Simulation summary

organosilicate glass (SiCOH) with CH3/Si = 2/3 (Si27C18O45H54 model), reaction Si-O + HCl → Si-Cl + H-O of one molecule with one Si-O bond, one site picked for a low-lying TS, d(Si–O) = 1.63 Å, ∠Si–O–Si = 140°, attacked Si bound to 3 O + 1 C, leaving O to 2 Si
functional: r²SCAN+rVV10
remark: this method missed its lab check on reaction energies; the glass is a bond-switching model
reaction energy (from the free gas and the empty glass, negative if favourable): -0.24 eV

loss of one I atom from adsorbed MoOI4 to the surface, forming MoOI3* and I*, on Si-terminated MoSi2(112) in the tetragonal phase
functional: optB88-vdW//rev-vdW-DF2
remark: this method puts whole depositions too far uphill; the surface itself rearranges
reaction energy (each species adsorbed separately): -1.20 eV

Cu2O(100) with 5.6×10¹⁴ cm⁻² bridging OH (copper native oxide model), reaction O-H* + Ru(cymene)(chd) → O-Ru(chd)(cymene·H)* (Ru(cymene)(chd) = (1,3-cyclohexadiene)(p-cymene)ruthenium), surface cell area 1.43 nm²
functional: rev-vdW-DF2//r²SCAN+rVV10
remark: not checked against measurements
reaction energy (from the separated reactants to the adsorbed products): 0.30 eV

otherwise clean Si(001)-2×1, reaction PH* → P* + H* (decomposition of an adsorbed fragment; the group's H moves to a surface Si atom that is bonded to its site) bridging neighbouring atoms of two dimers in one row (Si and Si), 2.36 nm² cell
functional: RPBE//r²SCAN+rVV10
remark: not checked against measurements; a state with two lone dangling bonds may have a lower, spin-polarized form; other bonds change too; the path was followed in a higher electronic state; the surface rearranged as it relaxed
reaction energy: -0.89 eV

a-SiO2 (4.1 Si-CH3/nm²), reaction MoOCl4 → MoOCl4* (with its Mo=O added across a bond of the surface's Si, which opens), surface cell area 1.45 nm²
functional: ωB97M-V//r²SCAN+rVV10
remark: not checked against measurements; may include the release of crowding strain; one patch of a glass that a learned potential made; the slab may have a lower form
reaction energy (from the separated reactants to the adsorbed products): 0.44 eV

CHCH2CCCHCHC* dissociation to CHCHCCCHCHC* + H* at the (211) surface of iridium
functional: r²SCAN+rVV10//rev-vdW-DF2
remark: not checked against measurements
reaction energy (each species adsorbed separately): -0.43 eV

the reaction CHNH* → HCN* + H* on Co/Si-terminated CoSi(100)
functional: r²SCAN+rVV10//rev-vdW-DF2
remark: not checked against measurements; the slab's lower magnetic state isn't used
reaction energy (each species adsorbed separately): 0.51 eV

hydrogen transfer from cyclo[CH2CH2CH2CH2CH]* to the Sc/Si-terminated ScSi(010) surface (forming cyclo[CH2CH2CH2CHCH]* + H*, axes c < a < b)
functional: optB88-vdW//rev-vdW-DF2
remark: not checked against measurements; the program warned about an electronic state
reaction energy (each species adsorbed separately): 0.33 eV

the reaction MoOCl4* + Si(CH3)3* → MoOCl3* + SiCl(CH3)3* on Mo(110)
functional: rev-vdW-DF2
remark: this method puts whole depositions too far uphill
reaction energy (each species adsorbed separately): 0.57 eV

MoO(NH)(OH)* decomposition to MoO(OH)N* + H* over Mo/N-terminated β-Mo2N(001)
functional: rev-vdW-DF2
remark: this method puts whole depositions too far uphill
reaction energy (each species adsorbed separately): -0.17 eV

the reaction CH2CHC* → CHCHC* + H* on Si-terminated NiSi2(111)
functional: RPBE//rev-vdW-DF2
remark: not checked against measurements
reaction energy (each species adsorbed separately): 0.12 eV

amorphous HfO2 with 6.7 OH per nm², reaction Hf(NEtMe)4 → HfC12H32N4(H)* (in which the surface's O-H bond parts, with what it took from the surface in brackets; Hf(NEtMe)4 = tetrakis(ethylmethylamido)hafnium) at a full inhibitor layer of butylphosphonic acid (bound by BuPO3H2 + OH* → PC4H10O3* + H2O; 3.3 per nm²), 1.19 nm² cell
functional: HSE06-D3(BJ)//r²SCAN+rVV10
remark: not checked against measurements; one patch of a glass that a learned potential made
reaction energy (from the separated reactants to the adsorbed products): 0.01 eV

m-ZrO2(-111) hydroxylated with 4.5 bridging OH nm⁻², reaction O-[C5H13O2Si]* + MoO2Cl2 → O-MoOCl2(O[C5H13O2Si])* at a full inhibitor layer of trimethoxy(propyl)silane (bound by Si(nPr)(OMe)3 + H* → SiC5H13O2* + CH4O; 2.3 per nm²), surface cell area 1.33 nm²
functional: ωB97M-V//r²SCAN+rVV10
remark: not checked against measurements; other bonds change too
reaction energy (from the separated reactants to the adsorbed products): -0.48 eV

the reaction Ni(CO)4* → Ni(CO)3* + CO* on Ni/Si-terminated NiSi(010) (axes b < a < c)
functional: rev-vdW-DF2
remark: this method puts whole depositions too far uphill
reaction energy (each species adsorbed separately): -0.80 eV

a-Al2O3 (7.2 OH/nm²), reaction PCl3 → PCl2* + Cl*, surface cell area 1.11 nm²
functional: HSE06-D3(BJ)//r²SCAN+rVV10
remark: not checked against measurements; one patch of a glass that a learned potential made; other bonds change too; the slab has a lower form
reaction energy (from the separated reactants to the adsorbed products, with the surface annealed): -1.09 eV

surface reaction Rh(cyclo[CCHCHCHCH])(CH2CHCHCH2)_ads → Rh(CH2CHCHCH2)_ads + cyclo[CCHCHCHCH]_ads on Rh(211)
functional: rev-vdW-DF2
remark: this method puts whole depositions too far uphill
reaction energy (each species adsorbed separately): -0.09 eV

amorphous TiO2 with 4.1 OH per nm², reaction O-[C3H9Si]* + Ru(EtCp)2 → O-Ru(EtCp)* + [C3H9Si]EtCp (Ru(EtCp)2 = bis(ethylcyclopentadienyl)ruthenium) at a full inhibitor layer of (dimethylamino)trimethylsilane (bound by SiMe3(NMe2) + H* → SiC3H9* + C2H7N; 3.4 per nm²), 1.46 nm² cell
functional: ωB97M-V//r²SCAN+rVV10
remark: not checked against measurements; one patch of a glass that a learned potential made
reaction energy (from the separated reactants to the adsorbed products): 2.65 eV
reaction energy (from the separated reactants to the separated products): 3.76 eV

reaction Ti(N(CH3)2)2(Cp)* → Ti(N(CH3)2)(Cp)* + N(CH3)2* on Si-terminated C49-TiSi2(021) (axes a < c < b)
functional: RPBE//rev-vdW-DF2
remark: this method puts whole depositions too far uphill
reaction energy (each species adsorbed separately): -0.87 eV

amorphous Si3N4, surface groups: 4.3 NH2/nm² + 4.3 NH/nm², reaction FC6H4NH2 → C6H5FN* + H* (by N-H scission, opening one of the surface's Si-N bonds), surface cell area 1.16 nm²
functional: optB88-vdW//r²SCAN+rVV10
remark: not checked against measurements; its edge-sharing tetrahedra may be unusually reactive; one patch of a glass that a learned potential made; the slab has a lower form
reaction energy (from the separated reactants to the adsorbed products): -0.82 eV

amorphous Si2N2O substrate exposing 1.7 NH2, 3.4 OH and 3.4 NH sites per square nanometer, reaction N-H* + SiMe3(NMe2) → N-SiMe3* + HNMe2 (SiMe3(NMe2) = (dimethylamino)trimethylsilane), surface cell area 1.18 nm²
functional: rev-vdW-DF2//r²SCAN+rVV10
remark: not checked against measurements; its edge-sharing tetrahedra may be unusually reactive; one patch of a glass that a learned potential made; the slab has a lower form
reaction energy (from the separated reactants to the adsorbed products): -0.69 eV
reaction energy (from the separated reactants to the separated products): -0.38 eV
desorption energy of the gaseous product: 0.31 eV

amorphous MoO3 with 4.1 OH per nm² (a model of molybdenum's native oxide), reaction aniline → NHPh* + H* (by N-H scission), 1.46 nm² cell
functional: HSE06-D3(BJ)//r²SCAN+rVV10
remark: not checked against measurements; its electronic state is in doubt; one patch of a glass that a learned potential made
reaction energy (from the separated reactants to the adsorbed products): -0.54 eV

CH3NC* dissociation to CH2NC* + H* at the (0001) surface of ruthenium
functional: RPBE//rev-vdW-DF2
remark: not checked against measurements
reaction energy (each species adsorbed separately): 0.08 eV

NbBr* + H* → Nb* + HBr* on the silicon-terminated (10-12) surface of NbSi2
functional: optB88-vdW//rev-vdW-DF2
remark: this method puts whole depositions too far uphill; the surface itself rearranges
reaction energy (each species adsorbed separately): 2.50 eV

glassy Si4O5N2, reaction Si-O + HF → Si-F + H-O of one molecule with one Si-O bond, single site chosen for low product energy, bond length: 1.65 Å, attacked Si coordination: 2 O + 2 N, leaving O coordination: 2 Si, bond angle at that O: 91°
functional: r²SCAN on r²SCAN+rVV10 geometries
remark: the same calculation in r2SCAN+rVV10 missed its lab check on reaction energies; a learned potential made the glass; the attacked bond doesn't fully break
reaction energy (from the free gas and the empty glass, negative if favourable): -1.43 eV